DFT results

r2SCAN with HSE06 band edges run on Sr4CaO5 [I4/m, tetragonal], N_{O}, 2b site (0, 0, 0.5), under growth conditions most favorable to the defect finished: E_f(q = +1, EF = E_VBM) = -0.21 eV, E_f(q = 0, EF = E_VBM) = 1.09 eV, E_f(q = -1, EF = E_VBM) = 3.67 eV
r2SCAN+U run on Na2HgMnCl6 [P21/c, monoclinic] finished: principal EFG component Vzz at the Hg site = -6.22 ×10²¹ V/m², Hg-site field-gradient asymmetry parameter = 0.89